DFT results

| formula | symmetry | theory | remark | magnetic moment per atom [Bohr magnetons per atom] |
|---|---|---|---|---|
| Ag₈GaRh₇S₁₆ | C2/m | r2SCANh | - | 0.0 |
| CaFe₂As₂ | I4/mmm | r²SCAN | - | 0.0 |
| NaGdHgF₆ | P3 | r²SCAN | the magnetic order is undecided | 0.8 |
| Mg₂Ga₂Se₂S₃ | P3̄m1 | r2SCAN+rVV10 | - | 0.0 |
| BiMnO(AsO₄) | P1̄ | r2SCAN+U | - | 0.0 |
| Fe₄Al₃Si | C2/m | r²SCAN | - | 0.0 |
| CaRh₄Ge₆ | I4̄2m | GGA-PBEsol | - | 0.0 |
| Mg2CdZn2S5 | Cmc21 | HSE | - | 0.0 |
| ilmenite-type LiNbO₃ | - | r²SCAN | - | 0.0 |
| Mg2IrSi | P63/mmc | r²SCAN | - | 0.0 |
| Ca₈Y₇Bi₈MoSe₃₂ | C2/m | HSEsol | the magnetic order is undecided | 0.1 |
| Ba2In | Pnma | r2SCAN+rVV10 | the magnetic order is undecided | 0.1 |
| InNb₃O₉ | P2₁ | r²SCAN | - | 0.0 |
| ZrCuSiAs-type LaZnAsO | P4/nmm | r2SCAN+rVV10 | - | 0.0 |
| Pd5Te2 | C2/m | r²SCAN | - | 0.0 |
| Sn(CO3)2 | R-3 | r2SCAN+rVV10 | - | 0.0 |